Calculations on CH3CHCHCH2 adsorbed on Ir(111) with rev-vdW-DF2 yield a nearest surface Ir distance from adsorbate C of 2.13 Å and a longest C-C bond length in the adsorbate of 1.51 Å.